According to ωB97M-V/C-PCM//B3LYP-D4, the aqueous cleavage of the Si-Ge bond of SiF3-Ge(SiH3)3 (a cluster model of SiGe) by HF2⁻ (3 further explicit waters, etchant at 1 mol/L, associative path) (remark: this method missed its lab check; the change with temperature is unreliable; the vibrations don't confirm a saddle; ωB97M-V's barriers for Ge and SiGe are far above those from measured etch rates) has a log10 of the Eyring rate per bond in s⁻¹ (80 °C, 1 mol/L of etchant) of 7.3. At the DLPNO-CCSD(T)/CBS//B3LYP-D4 plus ωB97M-V/SMD solvation level, the Si–F bond-breaking reaction in the aqueous acid hydrolysis of Si(OH)3-F by H3O⁺ (1 further explicit water, etchant at 1 mol/L, associative path) (remark: this method missed its lab check; with so few waters the separated reactants lie too high, so the etchant seems too reactive) shows a Gibbs energy of the reactant complex relative to the separated reactants (25 °C) of 27.1 kJ/mol, a Gibbs energy of the first transition state relative to the separated reactants (Si-O forms, 25 °C) of 62.7 kJ/mol, a Gibbs energy of the intermediate relative to the separated reactants (adduct, 25 °C) of 59.7 kJ/mol, a Gibbs energy of the second transition state relative to the separated reactants (Si-F breaks and H transfer, 25 °C) of 117.7 kJ/mol and a Gibbs energy of the product complex relative to the separated reactants (25 °C) of 72.5 kJ/mol. At the HSE06 ΔSCF on r2SCAN+rVV10 geometries level, an F atom (bonded to Mo; F-Mo 1.81 Å) of intact adsorbed MoF6 on HfO2(-111) (monoclinic, fluorinated, F coverage 18.3 nm⁻²) (coverage 0.76 per nm²) (remark: not checked against measurements; the surface is metastable, as it has a lower form; a bond of the surface opens; less sure, as electrons probably drifted into a level that the hole pulls down) shows a core-level F 1s binding-energy shift (relative to F bonded to Mo in gaseous MoF6) of 0.53 eV. According to r²SCAN, cubic cobalt monoaluminide (space group Pm-3m) (in shear on (123) along [-1-11], other stresses relaxed) has a strain normal to the plane (at 1.4% shear strain) of 0.1 %, a strain normal to the plane (at 3.5% shear strain) of 0.4 %, a strain normal to the plane (at 7% shear strain) of 1.0 %, a strain normal to the plane (at 10.5% shear strain) of 1.7 %, a strain normal to the plane (at 14% shear strain) of 2.5 % and a strain normal to the plane (at 17.5% shear strain) of 3.2 %.